Calculated properties

1. non-crystalline In-Ga oxide of metal composition In:Ga = 2:1, O atom (bonded to 3 In and 1 Ga; 2.69 Å from the defect) at interstitial H (charge -1; as H on metal; nearest metals In at 1.8 Å, In at 2.2 Å, In at 2.5 Å, In at 3.0 Å and In at 3.2 Å): HSE06 on r2SCAN geometries (remark: such values missed their lab check; a learned potential made the glass; usually not the lowest form at this charge; includes a lasting rearrangement of the glass) ¹⁷O QCC (C_Q) -2.51 MHz
2. non-crystalline Ga-Zn oxide of metal composition Ga:Zn = 1:2, O atom (bonded to 2 Ga and 1 Zn; 2.60 Å from the defect) at interstitial H (charge -1; as H on metal; nearest metals Zn at 1.7 Å, Zn at 1.7 Å, Zn at 2.6 Å, Ga at 2.6 Å and Zn at 3.4 Å): LAK on r2SCAN geometries (remark: such values missed their lab check; a learned potential made the glass; usually not the lowest form at this charge) ¹⁷O QCC (C_Q) 4.30 MHz